{"formula": "titanium (Ti)", "case": "thin film exposing the (10-10) face, ≈14 Å thick, Ti → Ta substitution at the outermost Ti sites", "xc": "LDA", "density of states within about 0.2 eV of the Fermi level [states/eV per atom]": 1.244, "largest spin moment on one atom [μB]": 0.000}